Calculated properties

compound	space group	system	method	remark	result
Ba₃SnTi₂O₉	P4/mmm	-	r²SCAN+D3(BJ)-ATM	-	average volume per atom 13.1 A^3/atom
Ca₂VN₃	C2/c	(001) biaxial strain, ε = +0.75%	GGA-PBEsol	without LO-TO splitting	top zone-centre optical mode 926 cm-1
rock-salt YS	Fm-3m	-	WC	-	mean density of states in a window of roughly ±0.2 eV centred on E_F 0.465 states/eV per atom; ⟨v_F⟩ 8.595 10⁵ m/s
Ge₂Bi₂S₂Te₃	Cm	-	PET-OMat-S (machine-learned potential)	-	lowest optical phonon frequency at Γ (imaginary shown as negative) -144.1 cm-1